Al4GaCo2Zr (I4/mmm) by DFT-r2SCAN → permittivity at 633 nm (ε1) 5.9, permittivity at 633 nm (ε2) 19
PdIrNi2 (P4/mmm) by DFT-r2SCAN → volume 12.7 Å³/atom
AgSO4·H2O (P-1) by DFT-HSE06 → calculated band gap 2.16 eV
VRb2Cl6 (Immm) by r2SCAN+U+rVV10 → site moments (V) 0.97 μB
Ni4LuAs2 (P4_2/mnm) by DFT-r2SCAN → unscreened plasma energy of free electrons 3.01 eV, least unscreened plasma energy over polarisations 2.58 eV, lowest plasmon 18.42 eV, plasmonic quality −ε1/ε2 at 633 nm 0.13, sunlight absorbed by an opaque piece 43 %, daylight through a 10 nm film 34 %
CsFe3(SeO3)2F6 (P-3m1) by r2SCAN+U → effective density of valence states at 300 K 8.6e+19 per cm³, distance to the next valence band of its spin 0.01 eV, distance to the valence top of the other spin 0.18 eV
Cs3Ge2BO7 (C2/c) by DFT-r2SCAN → electrons per atom (filled shells, Cs 5p) 5.9, band centre from the valence band top (filled shells, Cs 5p) -6.64 eV, electrons per atom (filled shells, Ge 4s) 0.6, band centre from the valence band top (filled shells, Ge 4s) -7.29 eV, electrons per atom (filled shells, Ge 4p) 1.0, band centre from the valence band top (filled shells, Ge 4p) -4.05 eV
RuAs3 (P-1) by DFT-r2SCAN → elastic constant (C44) 97.5 GPa, elastic constant (C55) 75.3 GPa, elastic constant (C66) 92.3 GPa, elastic constant (C14) 3.4 GPa, elastic constant (C15) 12.8 GPa, elastic constant (C16) 15.9 GPa